Computed values

With HSE06 with spin–orbit coupling, we obtain for AlP0.5Sb0.5/Zn0.625Cd0.375Se on AlP0.5Sb0.5(110) (remark: this method failed a lab check: barrier for electrons) a conduction-band offset (Zn₀.₆₂₅Cd₀.₃₇₅Se minus AlP₀.₅Sb₀.₅) of -0.533 eV. With r²SCAN+rVV10, we obtain for TaNi₃(100) on an InGaZnO₄(112̄0) substrate a d_min (film–substrate) of 1.94 Å and an interfacial dipole of 0.71 eV. Calculations on Pm-3m LaZn(110) on P63/mmc Li3As(0001) with r²SCAN+rVV10 yield a d_min (film–substrate) of 2.52 Å and an interfacial dipole of 1.11 eV. With r²SCAN+rVV10 with HSE06 band edges, we obtain for a PtSSe/MoSe₂ van der Waals heterostructure (remark: this method failed a lab check: barrier for holes) a valence-band offset (MoSe₂ minus PtSSe) of 0.354 eV. Calculations on Cl as an interstitial at the interface of InAs on GaSb(001) (1.33×10¹⁴ per cm²) with DFT (r2SCAN) yield a bulk-to-interface segregation energy ΔE_seg (InAs bulk reference) of -0.21 eV and a band offset shift (InAs − GaSb) of 0.16 eV. Calculations on the Hf–β-Ga₂O₃(001) interface with DFT (r2SCAN) yield an interface energy per unit area of -5.80 J m-2. Calculations on the TiGe₂–Cd₂SeTe(001) interface with DFT (r2SCAN) yield an interface energy per unit area of 0.71 J m-2. Calculations on In(110) on a Bi₂O₂S(021) substrate with r²SCAN+rVV10 (remark: this method failed a lab check: work of separation) yield a work of separation of 0.67 J m-2. With r²SCAN with HSE06's opening, we obtain for amorphous SiO₂/largely crystalline HfO₂ with an oxide layer whose cations are 75% Ba and 25% Ti (remark: a learned potential made the glass) a calculated slab Eg of 4.473 eV. With r²SCAN+rVV10 with HSE06 band edges, we obtain for a film of Pt₃Si(101̄) on Ge(110) (remark: this method failed a lab check: a barrier's change between two metals on one substrate) an n-type Schottky barrier height of 0.51 eV and a p-type Schottky barrier height of 0.16 eV. Calculations on bilayer LiClO₂ with r²SCAN+rVV10 (remark: this method failed a lab check: normal stiffness) yield an out-of-plane interlayer force constant per unit area of 57.5 GPa/nm. With a dielectric-dependent hybrid with spin–orbit coupling, we obtain for a β-Al₀.₅In₀.₂₅Ga₁.₂₅O₃/β-Al₁.₅In₀.₂₅Ga₀.₂₅O₃ heterostructure on β-Al₀.₅In₀.₂₅Ga₁.₂₅O₃(001) a conduction-band offset (β-Al₁.₅In₀.₂₅Ga₀.₂₅O₃ minus β-Al₀.₅In₀.₂₅Ga₁.₂₅O₃) of 0.644 eV, a calculated band gap of β-Al₀.₅In₀.₂₅Ga₁.₂₅O₃ of 5.105 eV and a calculated band gap of β-Al₁.₅In₀.₂₅Ga₀.₂₅O₃ of 6.148 eV.